| Crystal | Symmetry | System | Theory | Remark | ΔE_overall per atom removed [eV] |
|---|---|---|---|---|---|
| HfF4(100) with one added HfF4 unit | - | reaction Hf* + 4 F* + HCOOH(g) → HfF3(HCOO)(g) + HF(g) at the added Hf atom (originally bonded to 6 F), 1.52 nm² supercell | r2SCAN+rVV10 | this method missed its lab check on which materials etch | 2.30 |
| periodic bulk crystal of ZnO | P63mc | etch reaction ZnO(s) + 2 Hacnac(g) → Zn(acnac)2(g) + H2O(g) (acnac = 4-iminopent-2-en-2-olate) | ωB97M-V//r2SCAN+rVV10 | only r2SCAN+rVV10 has a lab check's verdict | 0.42 |
| periodic bulk crystal of LaF3 | P-3c1 | etch reaction LaF3(s) + 3 Hacac(g) → La(acac)3(g) + 3 HF(g) | RPBE//r2SCAN+rVV10 | only r2SCAN+rVV10 has a lab check's verdict | 2.36 |
| periodic bulk crystal of GaF3 | R-3c | etch reaction GaF3(s) + 2 HCl(g) → GaFCl2(g) + 2 HF(g) | RPBE//r2SCAN+rVV10 | only r2SCAN+rVV10 has a lab check's verdict | 0.38 |
| periodic bulk crystal of MgCl2 | R-3m | etch reaction MgCl2(s) + CH3CN(g) → MgCl2(CH3CN)(g) | ωB97M-V//r2SCAN+rVV10 | only r2SCAN+rVV10 has a lab check's verdict | 1.62 |
| bulk ZrF4 | C2/c | etch reaction ZrF4(s) + 3 CF3COOH(g) → ZrF(CF3COO)3(g) + 3 HF(g) | HSE06-D3(BJ)//r2SCAN+rVV10 | only r2SCAN+rVV10 has a lab check's verdict | 2.93 |
| periodic bulk crystal of AlF3 | R-3c | etch reaction AlF3(s) + CO(g) → AlF3(CO)(g) | rev-vdW-DF2//r2SCAN+rVV10 | only r2SCAN+rVV10 has a lab check's verdict | 2.19 |
| periodic bulk crystal of YF3 | Pnma | etch reaction YF3(s) + 2 H(Me2amd)(g) → YF(Me2amd)2(g) + 2 HF(g) (Me2amd = N,N'-dimethylacetamidinate) | rev-vdW-DF2//r2SCAN+rVV10 | only r2SCAN+rVV10 has a lab check's verdict | 4.59 |
| fluorinated (-111)-oriented slab of monoclinic HfO2 with 18.3 × 10¹⁴ fluorine atoms per cm² | - | reaction Hf* + 4 F* + 2 SiCl4(g) → Hf vacancy + HfF2Cl2(g) + 2 SiFCl3(g) at a top Hf atom (originally bonded to already come out onto the surface, 6.3 Å from its site, and has 6 F), surface: rebuilt, cell area: 1.31 nm² | rev-vdW-DF2//r2SCAN+rVV10 | r2SCAN+rVV10 missed its lab check on which materials etch; the surface has many rebuilt forms, and lower ones may exist; the surface is metastable, as it has a lower form | 1.71 |
| periodic bulk crystal of CoCl2 | R-3m | etch reaction CoCl2(s) + 2 HCOOH(g) → Co(HCOO)2(g) + 2 HCl(g) | rev-vdW-DF2//r2SCAN+rVV10 | only r2SCAN+rVV10 has a lab check's verdict | 2.44 |
| periodic bulk crystal of ZnCl2 | Pna21 | etch reaction ZnCl2(s) + Hacac(g) → ZnCl(acac)(g) + HCl(g) | RPBE//r2SCAN+rVV10 | only r2SCAN+rVV10 has a lab check's verdict | 0.75 |
| ZnF2(110) | - | reaction Zn* + 2 F* + 2 SiBr4(g) → Zn vacancy + ZnBr2(g) + 2 SiFBr3(g) at a top Zn atom (originally bonded to 5 F), 1.65 nm² cell | RPBE//r2SCAN+rVV10 | r2SCAN+rVV10 missed its lab check on which materials etch | -0.64 |
| bare bixbyite In2O3(111) | - | reaction In* + 3 HCl(g) + 2 pyridine(g) → In vacancy holding 3 H + InCl3(py)2(g) (py = pyridine) at a top In atom (originally bonded to 5 O), 1.78 nm² cell | HSE06-D3(BJ)//r2SCAN+rVV10 | not checked against measurements | -3.72 |
| periodic bulk crystal of Al2O3 | R-3c | etch reaction 1/2 Al2O3(s) + 3 HCl(g) + TMEDA(g) → AlCl3(TMEDA)(g) + 1.5 H2O(g) (TMEDA = tetramethylethylenediamine) | HSE06-D3(BJ)//r2SCAN+rVV10 | only r2SCAN+rVV10 has a lab check's verdict | -0.29 |
| periodic bulk crystal of LaCl3 | P63/m | etch reaction LaCl3(s) + CH3COOH(g) → LaCl2(CH3COO)(g) + HCl(g) | ωB97M-V//r2SCAN+rVV10 | only r2SCAN+rVV10 has a lab check's verdict | 3.45 |
| a-ZrF4 | - | reaction Zr* + 4 F* + HCl(g) → Zr vacancy + ZrF3Cl(g) + HF(g) at a top Zr atom (originally bonded to 6 F), 1.39 nm² supercell | r2SCAN+rVV10 | this method missed its lab check on which materials etch; one site of one small amorphous model | 3.17 |